Computed values

Li1 Rh2 Zr1 [P4/mmm, No. 123]
functional: PET-OMat-S (machine-learned potential)
bulk modulus: 138 GPa